Computed values

According to DFT-r2SCAN, Si: silicon with 1 B, 1 P and 1 H added, and 1 Si removed, in charge state +1, structure 27e7d8 has an energy difference ΔE with respect to the starting configuration of -1.26 eV.

At the PBEsol level, SiO2: α-quartz with 1 C and 2 H added, in charge state +2, structure 7d1ea8 shows an energy difference ΔE with respect to the starting configuration of -4.47 eV.

According to PBEsol, HfO2: the (−111) surface of monoclinic HfO2 with 1 N and 3 H added, and 2 O removed, structure 984987 has an energy difference ΔE with respect to the starting configuration of -2.20 eV.